Computed values

orthorhombic GeMoN₂F₄ in #38 was studied in PW91 (remark: doubtful), where its harmonic average of the effective mass of holes over crystal directions equals 3.013 mₑ. Ge2Y2Te5 in P-3m1 was studied in SCAN, where its harmonic average of the effective mass of holes over crystal directions equals 0.449 mₑ.